First-principles data

Compound; System; Method; Remark; Result
oxygen vacancy near the a-HfO2/a-InGaZn4O7 interface; 1.8 Å into the amorphous InGaZn4O7 from interface 1, total charge 0, reaction: the O vacancy + H2 → 2 H on its cations; r2SCAN+rVV10; "one path at one site in one model; more than one step, with one saddle converged; not checked against measurements"; ETS relative to neutral site + H2(g) 1.31 eV
vacant O site near the interface of (001)-oriented monoclinic HfO2 on amorphous SiO2; 5.9 Å into the monoclinic HfO2 from interface 1, total charge 0, reaction: among the atoms of the O vacancy + H2, a step that breaks Hf-H, Hf-H and Hf-H and forms Hf-H and Hf-H; HISS; "one path at one site in one model; a more direct path may be much lower; not checked against measurements"; ETS relative to neutral site + H2(g) -0.69 eV
regular Ga-O bond near the interface of amorphous Al2O3 on β-Ga2O3(-201); 1.8 Å into the β-Ga2O3 from interface 1, total charge 0, reaction: Ga-O + H2 → Ga-H + H-O; hybrid DFT (HSE06); "one path at one site in one model; not checked against measurements"; ETS relative to neutral site + H2(g) 3.36 eV
V_O near the orthorhombic Hf0.5Zr0.5O2(100)/amorphous SiO2 interface; 0.3 Å into the orthorhombic Hf0.5Zr0.5O2 from interface 1, total charge 0, reaction: the O vacancy + H2 → 2 H on its cations; DFT (r2SCAN); "one path at one site in one model; the bonds that change differ from those named; not checked against measurements"; "ETS relative to neutral site + H2(g) 1.38 eV; final-state energy, EFS, with the bare neutral site and H2 in the gas phase as the energy zero -0.34 eV"
a regular Hf-O bond near the interface of amorphous HfO2 on amorphous In2O3; 2.0 Å into the amorphous HfO2 from interface 1, total charge 0, reaction: Hf-O + H2 → Hf-H + H-O; HISS; "one path at one site in one model; an end point may not be fully relaxed; more than one step, with one saddle converged; not checked against measurements"; ETS relative to neutral site + H2(g) 1.60 eV
V_O near the interface of an amorphous Al2O3 layer on bixbyite In2O3(001); 7.3 Å into the bixbyite In2O3 from interface 1, total charge 0, reaction: the O vacancy + H2 → 2 H on its cations; DFT (r2SCAN); "one path at one site in one model; an end point may not be fully relaxed; may include a change elsewhere in the stack; not checked against measurements"; "ETS relative to neutral site + H2(g) 1.79 eV; final-state energy, EFS, with the bare neutral site and H2 in the gas phase as the energy zero 0.43 eV"
regular zinc-oxygen bond near the interface of amorphous Al2O3 on amorphous In3GaZn2O8; 0.6 Å into the amorphous In3GaZn2O8 from interface 2, total charge 0, reaction: Zn-O + H2 → Zn-H + H-O; hybrid DFT (HSE06); "one path at one site in one model; may include a change elsewhere in the stack; not checked against measurements"; "ETS relative to neutral site + H2(g) 1.87 eV; final-state energy, EFS, with the bare neutral site and H2 in the gas phase as the energy zero 0.70 eV"
oxygen vacancy near the a-Al2O3/a-InGa3Zn2O8 interface; 1.7 Å into the amorphous InGa3Zn2O8 from interface 2, total charge 0, reaction: the O vacancy + H2 → 2 H on its cations; RPBE; "one path at one site in one model; more than one step, with one saddle converged; not checked against measurements"; ETS relative to neutral site + H2(g) 2.13 eV
regular Si-Si bond near the Si4O5N2/Si(001) interface; 0.1 Å into the amorphous Si4O5N2 from interface 2, total charge 0, reaction: Si-Si + H2 → Si-H + H-Si; hybrid DFT (HSE06); "one path at one site in one model; more than one step, with one saddle converged; not checked against measurements"; ETS relative to neutral site + H2(g) 2.38 eV
O vacancy close to the Al0.25Ga0.75N(0001)/Al2O3 interface; 0.8 Å into the amorphous Al2O3 from interface 1, the Ga face, (0001), of Al0.25Ga0.75N against Al2O3, total charge 0, reaction: the O vacancy + H2 → 2 H on its cations; DFT (r2SCAN); "one path at one site in one model; an end point may not be fully relaxed; more than one step, with one saddle converged; not checked against measurements"; ETS relative to neutral site + H2(g) 1.51 eV
a regular Si-Si bond near the interface of SiO2 on Si(001) (model 3); 1.6 Å into the Si from interface 1, total charge 0, reaction: Si-Si + H2 → Si-H + H-Si; RPBE; "one path at one site in one model; not checked against measurements"; "ETS relative to neutral site + H2(g) 2.56 eV; final-state energy, EFS, with the bare neutral site and H2 in the gas phase as the energy zero 1.14 eV"